Calculated properties

Si (Fd-3m), Na on an interstitial site at the Shockley partial with a 30° angle between Burgers vector and dislocation line, Burgers vector 1/6⟨112⟩, line along ⟨110⟩, glide plane (111), core structure: glide set, with its core atoms paired along the line, one defect per 15.4 Å of line by dielectric-dependent r²SCAN hybrid on r²SCAN geometries (remark: the same calculation in r2SCAN missed its lab check) => defect–dislocation interaction energy at defect charge q = +1, with attraction counted as positive 1.75 eV